monoclinic WMo3P6As2 (Cm), tin at the phosphorus position (site 2 of 6), 1 out of 18 by optB88-vdW → mean density of states in a window of roughly ±0.4 eV centred on E_F 0.243 states/eV per atom
In2TeSe (P-3m1), sheet, 2 layers by GW (G0W0 from HSE06) → calculated band-gap energy 2.12 eV
Heusler MnCo2Ge, yttrium at the manganese position, 1 out of 8 by r2SCAN meta-GGA (remark: doubtful: two programs disagree under PBEsol) → energy of substitution 1.28 eV
cubic nickel orthosilicate (Fd-3m), tungsten at the nickel position, 12.5% W-doped by GGA-PBEsol (remark: doubtful: the cell isn't fully relaxed) → M_tot per cell 12.39 μB, largest local magnetic moment (spin contribution) 1.528 μB
monoclinic Pt2Ni5Ga2 (C2/m) by PET-OMat-S (machine-learned potential) → lowest Γ-point phonon frequency excluding acoustic modes (imaginary reported as negative) 79.71 cm⁻¹
orthorhombic VNb2TaO8(010) surface (Imm2), slab thickness = 3.4 Å by HSE06 hybrid DFT (remark: not the ground state; doubtful: it includes the strain energy of another functional's geometry) → specific surface energy 0.83 J/m2
Sb3AsS6 (P21/m) by r2SCAN+D3(BJ) (remark: doubtful: it includes the strain energy of another functional's geometry) → ΔH_f -0.25 eV atom⁻¹
hexagonal Be2Hf (P6/mmm), neutral nitrogen interstitial defect, supercell of 36 atoms by GAM → mean density of states in a window of roughly ±0.4 eV centred on E_F 0.480 states/eV per atom
tetragonal manganese mononitride (I4/mmm), sulfur at the nitrogen position, 1 out of 16 by GGA-PBEsol → unit cell dimension a 2.938 angstrom, c 4.094 angstrom, doped-site bond distance d_avg, averaged over the 6 nearest neighbours 2.250 angstrom, ΔV_atom/V_atom 3.782 %
AgSnBi (I4mm), (100) surface, 6.7 Å film by OFR2 (remark: doubtful) → mean density of states in a window of roughly ±0.2 eV centred on E_F 0.486 states/eV per atom
cubic calcium nitride fluoride (Fd-3m) by PBEsol+D3(BJ) → calculated band-gap energy 1.92 eV
hexagonal ErNiAl(10-10) surface (P-62m), slab thickness = 6.0 Å by GGA-PBEsol → mean nearest-neighbour distance 2.582 angstrom, vertical distance between the film's topmost and bottommost nuclei 4.840 angstrom, closest atom–atom distance 2.445 angstrom